DFT results

Task: estimate the optB86b-vdW result for InSbO2 (space group R-3m).
Answer: E$_{f}$ -1.35 eV atom⁻¹

Q: What does DFT-PBEsol give for monoclinic Zn$_{2}$HgS$_{2}$Se (space group Cm, monoclinic)?
A: The atomic volume is 22.1 Å^3/atom.

Task: estimate the DFT-r2SCAN result for tetragonal TlAgTe (space group P4/nmm, tetragonal).
Answer: electron effective mass 0.18 m₀

Task: estimate the DFT-r2SCAN result for cubic PdCaF$_{6}$ (space group Fm$\bar{3}$m, cubic) (ε$_{biax}$ = +2% in the (111) plane) (remark: without LO-TO splitting).
Answer: top zone-centre optical mode 627 cm-1

Task: estimate the DFT-r2SCAN result for orthorhombic ordered Rb$_{0.5}$Li$_{0.5}$CuBr$_{2}$ (space group I222, orthorhombic).
Answer: atomic volume 29.6 Å^3/atom

Q: What does DFT-HSE06 give for monoclinic La$_{2}$Ba$_{2}$O$_{2}$SeS$_{2}$ (space group C2/m, monoclinic)?
A: The E$_{f}$ is -2.69 eV atom⁻¹.

Task: estimate the MACE-MPA-0 (machine-learned potential) result for orthorhombic Sn$_{2}$PtCdO$_{6}$ (space group Cmmm, orthorhombic) (-1.5% strain applied along the [001] axis).
Answer: lowest ω$_{opt}$(Γ) (< 0 if imaginary) 53.77 cm-1

Task: estimate the PET-MAD-S 1.6 (machine-learned potential) result for monoclinic ordered LaYP$_{0.5}$Sb$_{0.5}$Bi (space group P2/m, monoclinic) (ε$_{biax}$ = -1.2% in the (100) plane).
Answer: lowest ω$_{opt}$(Γ) (< 0 if imaginary) 53.56 cm-1